Calculated properties

crystal; space group; system; method; result
Ta8Ir; I4/mmm; (211) surface; r2SCAN; surface energy per unit area 2.9 J/m²
Pd4PbSb3; P-6m2; (11-20) surface; r2SCAN; work function Φ 4.6 eV
Sr2FeSbO6; #12; -; r2SCAN+rVV10; "ρ 6.03 g/cm^3; E_hull (compound itself excluded from the hull) -40 meV atom⁻¹; cohesion energy 5.31 eV/atom"
Ag3InGa2Se6; #82; (1 0 0) surface; r2SCAN; surface energy per unit area 0.6 J/m²